RPBE//rev-vdW-DF2 run on reaction Mo(N(CH3)2)4* → Mo(CH3NCH2)(N(CH3)2)3* + H* on Mo(321) precovered with 6.6 CO per nm², periodic surface cell of 1.67 square nanometres finished: TS energy vs. gas-phase reactant = 1.27 eV, transition-state energy relative to that on the clean surface, both referenced to the gas phase = 1.65 eV